{"formula": "α-cristobalite SiO2(101) with 4.9 single silanols per nm²", "case": "reaction O-SiH3* + H2O + H2O → O-SiH2(OH)* + H2 + H2O (co-reactant's ligand exchange; following O-H* + SiH3(NiPr2) → O-SiH3* + HNiPr2; the grafted Si is bonded to one O of the surface), 1.63 nm² cell", "xc": "r2SCAN+rVV10", "H-O distance at the transition state (a bond that the reaction forms) [Å]": 1.04, "H-H distance at the transition state (a bond that the reaction forms) [Å]": 1.32, "Si-O distance at the transition state (a bond that the reaction forms) [Å]": 1.73, "O-H distance at the transition state (a bond that the reaction breaks, shorter of two) [Å]": 1.04, "O-H distance at the transition state (a bond that the reaction breaks, longer of two) [Å]": 1.48, "Si-H distance at the transition state (a bond that the reaction breaks) [Å]": 1.63}